DFT results

When La3Ag3Ga6AlIn2 [F222] is calculated with PBEsol, the formation energy from the elements is -0.53 eV atom⁻¹. When SnGe6SeS4Te2 [Imm2] is calculated with PET-OMat-S (machine-learned potential), the formation energy from the elements is -0.17 eV atom⁻¹. We ran SevenNet-l3i5 (machine-learned potential) on Au4Ag5In [C2/m] and found that its formation energy from the elements is -0.09 eV atom⁻¹. We ran PBEsol on ZrNb2Ti3Ge2Si [Amm2] and found that its formation energy from the elements is -0.73 eV atom⁻¹. When Cd2HgSSe2 [Cmc2_1] is calculated with PET-MAD-S 1.6 (machine-learned potential), the formation energy from the elements is -0.60 eV atom⁻¹. When Ti3S2SeTe3 [R3] is calculated with rev-vdW-DF2, the formation energy from the elements is -1.06 eV atom⁻¹. When TiBrCl [Cm] is calculated with LDA (remark: doubtful: it includes the strain energy of another functional's geometry), the formation energy from the elements is -1.76 eV atom⁻¹. When NaLiTe [P-62m] is calculated with PBEsol, the formation energy from the elements is -0.97 eV atom⁻¹. When Nb8TaAl3Mo4 [Pm-3m] is calculated with PET-OMat-S (machine-learned potential), the formation energy from the elements is -0.10 eV atom⁻¹. We ran HSE06 on SrCa3Pd4Cu2Ge6 [Cm] and found that its formation energy from the elements is -0.65 eV atom⁻¹. We ran PBEsol on CoRh3As4P4 [P1] and found that its formation energy from the elements is -0.61 eV atom⁻¹. When Ti3CoZn2 [P4/mmm] is calculated with OFR2 (remark: doubtful: it includes the strain energy of another functional's geometry), the formation energy from the elements is -0.25 eV atom⁻¹. We ran SOGGA on MgAgPdAl2 [P-1] and found that its formation energy from the elements is -0.37 eV atom⁻¹. When Sr7CaNi2S12 [R32] is calculated with HSE06, the formation energy from the elements is -1.62 eV atom⁻¹. We ran PBEsol on Y3Ag2PdSi2Ge [Amm2] and found that its formation energy from the elements is -0.79 eV atom⁻¹. We ran PBEsol on Co5Pd [P-3m1] and found that its formation energy from the elements is 0.09 eV atom⁻¹. We ran SevenNet-0 (machine-learned potential) on La4SnPb3O4 [I4mm] and found that its formation energy from the elements is -2.18 eV atom⁻¹. When Ba3LaO4 [Pmn21] is calculated with optPBE-vdW (remark: doubtful: it includes the strain energy of another functional's geometry), the formation energy from the elements is -2.82 eV atom⁻¹. When In2SnSe [I-42d] is calculated with PET-OMat-S+D3(BJ) (machine-learned potential), the formation energy from the elements is -0.17 eV atom⁻¹. When GeBiTe3 [P-31m] is calculated with MACE-MPA-0+D3(BJ) (machine-learned potential), the formation energy from the elements is -0.16 eV atom⁻¹. We ran PBEsol on La6As2SbBi2P [C2/m] and found that its formation energy from the elements is -1.31 eV atom⁻¹. We ran HSE06 on KInCl3 [R3] and found that its formation energy from the elements is -1.53 eV atom⁻¹. We ran r2SCAN on HfTiSnS6 [Cm] (remark: doubtful: it includes the strain energy of another functional's geometry) and found that its formation energy from the elements is -1.24 eV atom⁻¹. When Ca2ScO3 [Immm] is calculated with HSE06 (remark: doubtful: it includes the strain energy of another functional's geometry), the formation energy from the elements is -2.91 eV atom⁻¹.